Simulation summary

PBEsol+D3(BJ) run on GaIn3Se3S in P3m1, substitutional Hg impurity at the Ga site, under -1.6% of biaxial strain in the (0001) plane (on the ordered crystal's own axes), 1 in 4 finished: calculated max. energy gap near EF = 0.642 eV, calculated E_gap (HOMO-LUMO) = 0.000 eV
GGA-PBEsol run on ordered Sn1.5Ge1.5N4 in R-3m, neutral Sn antisite on the Ge site, 28-atom cell finished: calculated max. energy gap near EF = 0.865 eV, calculated E_gap (HOMO-LUMO) = 0.865 eV